Task: estimate the DD-RSH-CAM result for an Au_i center in zinc-blende BP [No. 216] (remark: a lower state may be missing; spin-orbit coupling matters here, and is left out; less sure for a partly filled d or f shell; a charge may not be stable; this method missed its lab check).
Answer: ε(+/0) − E_v 1.42 eV and E_c − ε(+/0) 0.53 eV

Q: What does r2SCAN give for an O atom (bonded to 3 In and 1 Ga; 3.49 Å from the defect) at an O vacancy holding one H (charge -1; as H on metal; the missing O was bonded to 1 In and 2 Ga; nearest metals Ga at 1.7 Å, In at 1.9 Å, Ga at 2.1 Å, Ga at 3.1 Å and Ga at 3.6 Å) in amorphous In-Ga oxide (In:Ga = 1:5) (remark: such values missed their lab check; a learned potential made the glass; metals trap two of the electrons, and in HSE06 such forms are almost never as stable as charge +1)?
A: The ¹⁷O C_Q is 2.40 MHz and the electric field gradient asymmetry parameter is 0.86.

Q: What does PBEsol on HSE06 geometries give for C on Ge's site next to a vacancy of Ge in diamond-cubic Ge [Fd-3m] (at the measured lattice, charge -3, spin 1/2, about Cs symmetry, nucleus: Ge with 4 Ge at 2.45 to 2.49 Å, 3.54 Å from the atom with the most spin, mean of 2 alike)?
A: The Voronoi atomic spin population ρ is 0.034 electrons.

Q: What does r2SCAN give for amorphous Ta50C25N25 with one Ta atom replaced by Al (mean over sites) (remark: not checked against measurements; a learned potential made the glass; only 1 site gave a value; sites were chosen for an easy hop of the host's atom)?
A: The solute–vacancy binding energy for an adjacent Ta vacancy (positive = attraction) is 0.26 eV.

Task: estimate the PBEsol result for perovskite CaTiO3 with 1 Bi for Ca and 1 K for Ca in 8 formula units (lowest arrangement found, stress-free, space group Pm, pseudocubic axes a ≤ b ≤ c) (remark: the same calculation in PBEsol on the r2SCAN+rVV10 structure missed its lab check; functionals give different space groups).
Answer: a-axis high-frequency permittivity ε_∞ 6.17, optical dielectric constant along the b axis 5.94 and high-frequency dielectric constant along c 5.61

Q: What does harmonic transition-state theory on optB88-vdW//rev-vdW-DF2 give for MoOCl3* → MoOCl2* + Cl* on Mo(110) precovered with 10.7 CO/nm² (1.12 nm² cell) (remark: the same calculation in rev-vdW-DF2 missed its lab check on clean surfaces' barriers; the saddle has no imaginary mode on a rigid slab; may be too fast, as any rise to the separated fragments isn't counted)?
A: The log10 of the reactive sticking probability at 300 °C, assuming no blocking by the layer is -2.3.

Task: estimate the PBEsol result for polar orthorhombic (Pca21) HfO2 with Ca on 6.25% of the cation sites and Nb on 12.5% of the cation sites (stress-free, one quasi-random Hf26Nb4Ca2O64 cell, uniform polarization reversal with the polar and spacer layers swapping roles) (remark: not checked against measurements).
Answer: energy of the switched state relative to the initial state, with the dopant sites unchanged 4.5 meV per formula unit and P_s along c (ΔP/2) 53.4 μC/cm²

Task: estimate the LDA on r2SCAN+rVV10 geometries result for a shorted SrRuO3(001)/PbTiO3(001)/SrRuO3(001) MFM stack (tetragonal P4mm ferroelectric, RuO2 electrode termination) (17 cation planes thick, ending in PbO, cubic perovskite SrRuO3 strained to fit the film, abrupt single-domain model, with La in place of all the outermost cations at its top interface, polarized away from the top interface, reached by spontaneous reversal from the opposite polarity) (remark: not checked against measurements; sensitive to spin; carriers spilled into the film in r2SCAN+rVV10, so barriers and fields reflect a pinned band edge, not the interface).
Answer: out-of-plane E-field in the film (negative if depolarizing) -1.8 MV/cm

Task: estimate the r2SCAN+rVV10 result for HBr on GaN(10-10) with each top-layer Ga capped by one F and each top-layer N by one H (coverage 1.01 per nm², intact) (remark: not checked against measurements).
Answer: adsorption energy (negative if bound) -0.49 eV

Q: What does HSE06 on r2SCAN geometries give for an O atom (neighbours Zn at 1.92 Å (which has 5 O), In at 2.12 Å (5 O), Zn at 2.13 Å (4 O), In at 2.17 Å (6 O); 2.51 Å from the defect) at interstitial H (charge -1; as H on metal; nearest metals Zn at 1.7 Å, In at 1.9 Å, In at 2.7 Å, In at 3.3 Å and Ga at 3.3 Å) in amorphous In-Ga-Zn-O (In:Ga:Zn = 5:1:3) (remark: such values missed their lab check; a learned potential made the glass; usually not the lowest form at this charge)?
A: The ¹⁷O C_Q is 2.90 MHz and the electric field gradient asymmetry parameter is 0.28.

Q: What does r2SCAN+rVV10 give for polar orthorhombic (Pca21) HfO2 with Ba on 3.12% of the cation sites and Nb on 6.25% of the cation sites (stress-free, one quasi-random Hf29Nb2BaO64 cell, uniform polarization reversal through the tetragonal structure) (remark: this method missed its lab check; real films switch at far lower fields)?
A: The E_c,int from the path's maximum slope, forward direction is 14.2 MV/cm and the intrinsic switching field from the maximum slope of the energy path, backward is 14.1 MV/cm.

Q: What does r2SCAN-D4/SMD//B3LYP-D4 with no outer waters give for [WO2F3(OH)]²⁻(aq) + H⁺(aq) + e⁻ ⇌ [WOF3(OH)2]²⁻(aq) (remark: the same calculation in ωB97M-V/SMD missed its lab check; the method's mean absolute error on like measurements is 0.26 V)?
A: The standard half-cell reduction potential versus SHE is -0.88 V.

Q: What does r2SCAN-D4/SMD//B3LYP-D4 give for the aqueous cleavage of the Si-O bond of Si(OH)2F-OSiH3 (a cluster model of SiO2) by two HF (3 further explicit waters, etchant at 1 mol/L, its parts already together, a second alternative to the lowest path found, associative path) (remark: this method missed its lab check)?
A: The Δ‡G at 25 °C (greatest increase from the reactants or any preceding local minimum) is 43.3 kJ mol⁻¹.

Task: estimate the HSE06 result for V_Ga close to the coherent Al0.5Ga0.5N/GaN(0001) heterointerface, Al0.5Ga0.5N strained to GaN (1.0 Å into the Al0.5Ga0.5N from interface 2, the N face, (000-1), of GaN against Al0.5Ga0.5N, at a site bonded to 4 N) (remark: one site in one model; the defect moves or rebonds away from this site; this method missed its lab check).
Answer: isotropic hyperfine coupling constant A_iso of the 14N nucleus with the most spin density, charge state +2 52.9 MHz

Task: estimate the r2SCAN on HSE06 geometries result for B_C–Ge_Si in 4H-SiC [No. 186] (4H polytype, charge 0, spin 1/2, on the hexagonal site of Si and the quasi-cubic site of C, about C1 symmetry, nucleus: Si with 3 C at 1.89 to 1.90 Å and 1 B at 1.91 Å, 1.91 Å from the atom with the most spin, mean of 2 alike) (remark: the isotropic part lacks core polarization).
Answer: Si-29 contact hyperfine constant 19.8 MHz and ²⁹Si anisotropic hyperfine parameter b (with A∥ = a + 2b) 0.53 MHz

Task: estimate the G0W0@ωB97X-D3(BJ)//ωB97X-D3(BJ) result for gaseous NCl3 (name: nitrogen trichloride) (remark: not checked against measurements).
Answer: binding energy of occupied level 7, counted from the highest, with levels of like energy grouped 22.3 eV, binding energy of occupied level 8, counted from the highest, with levels of like energy grouped 26.5 eV and binding energy of occupied level 9, counted from the highest, with levels of like energy grouped 31.4 eV

Q: What does r2SCAN+rVV10 give for the etch step (*N)SiF3 + CF4(g) → *N(CF3) + SiF4(g) (CF4 breaking the last Si-N back bond; once the site has reacted with 2 HF) on a-Si3N4 with coverages of 4.3 nm⁻² for F and 4.3 nm⁻² for NH (at the Si that starts bonded to F at 1.57, F at 1.58, F at 1.58 and N at 1.67 Å, whose 1.67 Å bond breaks, 1.16 nm² cell) (remark: not checked against measurements; one patch of a glass that a learned potential made; one site of one small amorphous model; the surface is metastable, as it has a lower form)?
A: The pre-reaction adsorption energy (negative = favorable) is -0.36 eV.

Task: estimate the PBEsol at r2SCAN's lattice result for Si_In–O_i in bixbyite In2O3 (charge -1, C1 symmetry) (remark: further local modes may be missing).
Answer: ⟨d(Si–O)⟩ over 4 O neighbors of the defect Si 1.656 Å

Q: What does PBE0-D3(BJ)/SMD//B3LYP-D4 give for the aqueous cleavage of the Si-O bond of SiH(SiH3)2-OH (a cluster model of silicon) by water (helped by H3PO4) (3 further explicit waters, etchant at 1 mol/L, associative path) (remark: this method missed its lab check)?
A: The Δ‡G at 25 °C (greatest increase from the reactants or any preceding local minimum) is 63.7 kJ mol⁻¹ and the log10(k_Eyring/s⁻¹) per bond at 25 °C with 1 mol/L etchant is 1.6.

Q: What does harmonic transition-state theory on optB88-vdW//rev-vdW-DF2 give for the reaction Ni(CH2CHCH2)(Cp)* → Ni(cyclo[CCHCHCHCH])(CH2CHCH2)* + H* on Al/Ni-terminated NiAl(110) precovered with 10.7 H per nm² (0.94 nm² cell) (remark: the same calculation in rev-vdW-DF2 missed its lab check on clean surfaces' barriers; may be too fast, as any rise to the separated fragments isn't counted)?
A: The log₁₀ of the forward rate constant k_f (s⁻¹) at 200 °C is 1.6, the log₁₀ of the forward rate constant k_f (s⁻¹) at 300 °C is 3.4, the log₁₀ of the forward rate constant k_f (s⁻¹) at 400 °C is 4.6 and the log10 of the reactive sticking probability at 300 °C, assuming no blocking by the layer is -7.9.

Task: estimate the PBEsol result for randomly distributed substitutional Ti on Al sites in Al2Cu [No. 140] (11.9 per 100 lattice sites, or 18% of the Al sites).
Answer: minimum interatomic distance r_min for Ti-Ti pairs 2.54 Å, shortest Ti–Cu distance 2.52 Å, shortest Ti–Al distance 2.63 Å, minimum interatomic distance r_min for Cu-Cu pairs 2.34 Å, shortest Cu–Al distance 2.40 Å and minimum interatomic distance r_min for Al-Al pairs 2.58 Å

Q: What does transition-state theory on r2SCAN+rVV10 give for the etch step Br2(g) → Br (on 1 O) + Br (on 1 W) (Br2 breaking its Br-Br bond) on pristine monoclinic WO3(001) (1.08 nm² cell) (remark: not checked against measurements)?
A: The base-10 logarithm of the forward rate per unoccupied site in s⁻¹, from the gas at 1 Torr, 25 °C is -15.7, the base-10 logarithm of the forward rate per unoccupied site in s⁻¹, from the gas at 1 Torr, 250 °C is -8.3, the base-10 logarithm of the forward rate per unoccupied site in s⁻¹, from the gas at 1 Torr, 600 °C is -4.3, the log10(k/s⁻¹) from the adsorbed state at 25 °C is -14.7, the log10(k/s⁻¹) from the adsorbed state at 250 °C is -3.4 and the log10(k/s⁻¹) from the adsorbed state at 600 °C is 2.7.

Task: estimate the HSE06 on r2SCAN geometries result for an O atom (bonded to 4 In; 3.15 Å from the defect) at an O vacancy (charge 0; the missing O was bonded to 2 In and 1 Ga; nearest metals Ga at 1.6 Å, In at 2.0 Å, In at 2.3 Å, In at 3.6 Å and In at 3.7 Å) in amorphous In-Ga-O with In:Ga = 1:1 (remark: such values missed their lab check; a learned potential made the glass).
Answer: ¹⁷O C_Q -1.76 MHz

Q: What does rev-vdW-DF2 give for HCO on CO/Ir(111) at a precoverage of 7.8 CO/nm² (1.03 nm² cell) (remark: the layer rearranges into a higher form than its reference, and a lower one may exist)?
A: The net atoms-in-molecules (AIM) charge of the adsorbate is -0.24 e, the adsorption-induced work function change is -0.16 eV and the maximum harmonic vibrational wavenumber of the adsorbate is 2901 cm-1.

Q: What does ωB97M-V//ωB97X-D3(BJ) give for the gas-phase dissociation Sc(NMe2)2(OH)⁻ → Sc(NMe2)(OH)⁻ + NMe2 (remark: not checked against measurements)?
A: The ΔE_diss(0 K) is 3.21 eV.

Task: estimate the LC-ωPBE-D3(BJ)/SMD//B3LYP-D4 result for the aqueous cleavage of the Sc-N bond of Sc(OH)2(H2O)-NHSc(OH)2(H2O) (a cluster model of ScN) by HCl (3 further explicit waters, etchant at 1 mol/L, its parts already together, a path on which the metal first binds the new group) (remark: this method missed its lab check; the change with temperature is unreliable; the metal has fewer neighbors than in many solids, so may react far more easily than its film; the metal may hold too few waters; ωB97M-V's barriers on metals are below measured ones; forms with a further bridge, which can be much lower, were left out).
Answer: log10 of the pseudo-first-order Eyring rate constant per bond in s⁻¹ at 80 °C and 1 mol/L preassociated etchant 2.7

Q: What does HSE06 at r2SCAN's lattice give for P_Si–Y_Hf in zircon-type HfSiO4 (charge -2, C1 symmetry, atom: the defect's P, with 3 O and 1 Si as neighbours)?
A: The highest single-atom vibrational wavenumber with all other atoms frozen is 751 cm-1.

Task: estimate the r2SCAN on HSE06 geometries result for C_O–Cl_O in m-ZrO2 (charge -2, spin 1/2, on the O site with 4 Zr at a mean 2.21 Å and the O site with 3 Zr at a mean 2.09 Å, about C1 symmetry, nucleus: Zr with 7 O at 2.06 to 2.28 Å, 3.11 Å from the atom with the most spin) (remark: hardly checked against measurements for such a metal; much of the isotropic part may be the PAW potential's error; the isotropic part is numerically unsure by about 3 MHz; the orbital term is left out, and may be large; the isotropic part lacks core polarization; in a test radical the isotropic part was over 25% off the all-electron value).
Answer: isotropic component of the ⁹¹Zr hyperfine tensor 29.0 MHz

Q: What does r2SCAN on r2SCAN+rVV10 geometries give for one HF molecule in bond-switching model of amorphous SiO2 at normal density (at one cell's bottleneck, in a ring of 7 Si and 7 O atoms, centred 2.41 Å from the nearest atom of the undisturbed glass, closest contact H to O 1.66 Å) (remark: not checked against measurements; the glass is a bond-switching model)?
A: The permeation energy barrier ΔE_perm (top of the easiest pathway through the glass, with the free gas as zero) is -0.06 eV and the activation energy for diffusion, from the most stable site to the top of the easiest path through the glass is 0.33 eV.

Task: estimate the r2SCAN ΔSCF on r2SCAN+rVV10 geometries result for a C atom (bonded to 3 H and C; one of 3 alike) of intact adsorbed (3-aminopropyl)triethoxysilane on Ru(0001) with a quarter monolayer of atomic oxygen adsorbed at hcp hollows in a (2×2) arrangement (coverage 0.57 per nm²) (remark: not checked against measurements; the hole is probably overscreened in this small cell; a charge-transfer final state, so the main line may lie higher).
Answer: core-level C 1s binding-energy shift (relative to C bonded to 3 H and C in gaseous APTES, after adding the adsorbate-free surface's work function) 0.97 eV and final-state (screening) part of the C 1s shift (relative to C bonded to 3 H and C in gaseous APTES, after adding the adsorbate-free surface's work function) -0.78 eV

Q: What does r2SCAN give for a Bi_Ga center in monoclinic Ga2O3 (on the Ga site with 6 O neighbours at a mean 2.00 Å, net spin 0 μB at charge +2 and 1 μB at charge +1) (remark: from an extrapolated curve; such barriers missed their lab check, and real ones can be far lower)?
A: The classical electron trapping barrier from configuration-coordinate potential energy curves, defect charge +2 before capture is 0.16 eV.

Task: estimate the r2SCAN+rVV10 result for the reaction NH3(g) + CH3* → NH2* + CH4(g) (exchange with a surface group; the molecule's H atom bonds to the surface group's C atom, and the rest of the molecule stays on the surface) at a surface Ga atom on otherwise clean GaN(10-10) with one Mg placed in the nearest top site of like kind that is not bonded to the site (a neighbouring N bears H, 1.32 nm² cell).
Answer: ΔZPE‡ (transition state minus adsorbed state) -0.15 eV, zero-point vibrational energy (ZPVE) correction to the TS energy, relative to the separated reactants -0.03 eV, ΔZPE_ads before reaction 0.13 eV and zero-point energy correction to the reaction energy from the separated reactants to the separated products 0.04 eV